Simulation summary

We ran r2SCAN on Pd8 Si1 (I4/mmm) and found that its interband imaginary permittivity ε″ at 0.5 eV is 108, its interband imaginary permittivity ε″ at 0.75 eV is 59, its interband imaginary permittivity ε″ at 1 eV is 40, its interband imaginary permittivity ε″ at 1.25 eV is 30, its interband imaginary permittivity ε″ at 1.5 eV is 24 and its interband imaginary permittivity ε″ at 2 eV is 18.